r2SCAN meta-GGA run on γ-MoC in #187, wavelength: 1240, thickness: 10 finished: smallest eigenvalue of the plasma frequency tensor = 3.76 eV, Ep,mid/Ep,max of the three principal plasma energies = 1, power reflection coefficient at 1240 nm = 38 %, plasmonic quality factor −ε1/ε2 at 1240 nm = 0.00, lightness in CIE L*a*b* colour space = 76, redness (a*) = 1
r2SCAN meta-GGA run on NiVTeBr2 in P-3m1, wavelength: 555, thickness: 200 finished: smallest eigenvalue of the plasma frequency tensor = 0.03 eV, Ep,mid/Ep,max of the three principal plasma energies = 0.98, power reflection coefficient at 555 nm = 17 %, plasmonic quality factor −ε1/ε2 at 555 nm = 0.00, lightness in CIE L*a*b* colour space = 48, redness (a*) = 10
r2SCAN meta-GGA run on Mg5Hf9N14 in #12 finished: smallest eigenvalue of the plasma frequency tensor = 4.10 eV, Ep,mid/Ep,max of the three principal plasma energies = 0.95, flat-surface solar absorptance = 50 %, visible light transmittance of a film 200 nm thick = 19 %, plasmonic quality factor −ε1/ε2 at 555 nm = 0.00, power reflection coefficient at 555 nm = 5 %
r2SCAN meta-GGA run on LaNb2O6 in #51 finished: smallest eigenvalue of the plasma frequency tensor = 2.09 eV, Ep,mid/Ep,max of the three principal plasma energies = 0.93, flat-surface solar absorptance = 69 %, visible light transmittance of a film 10 nm thick = 93 %, plasmonic quality factor −ε1/ε2 at 633 nm = 0.00, power reflection coefficient at 633 nm = 4 %
r2SCAN meta-GGA run on NaSr3Ta4O12 in Im-3 finished: smallest eigenvalue of the plasma frequency tensor = 4.45 eV, Ep,mid/Ep,max of the three principal plasma energies = 1, flat-surface solar absorptance = 36 %, visible light transmittance of a film 10 nm thick = 96 %, plasmonic quality factor −ε1/ε2 at 633 nm = 4.20, power reflection coefficient at 633 nm = 79 %
r2SCAN meta-GGA run on Sr2CaGa8 in Immm, wavelength: 633, thickness: 10 finished: smallest eigenvalue of the plasma frequency tensor = 1.79 eV, Ep,mid/Ep,max of the three principal plasma energies = 0.95, power reflection coefficient at 633 nm = 57 %, plasmonic quality factor −ε1/ε2 at 633 nm = 0.00, lightness in CIE L*a*b* colour space = 79, redness (a*) = 1
r2SCAN meta-GGA run on Mg6Ti2TaO5N4 in #164 finished: smallest eigenvalue of the plasma frequency tensor = 0.01 eV, Ep,mid/Ep,max of the three principal plasma energies = 1, flat-surface solar absorptance = 54 %, visible light transmittance of a film 200 nm thick = 3 %, plasmonic quality factor −ε1/ε2 at 555 nm = 0.25, power reflection coefficient at 555 nm = 32 %
r2SCAN meta-GGA run on K2GeH2 in #2, wavelength: 555, thickness: 200 finished: smallest eigenvalue of the plasma frequency tensor = 1.20 eV, Ep,mid/Ep,max of the three principal plasma energies = 0.76, width of the transparency window above the lowest plasmon = 0.92 eV, power reflection coefficient at 555 nm = 8 %, plasmonic quality factor −ε1/ε2 at 555 nm = 0.00, lightness in CIE L*a*b* colour space = 35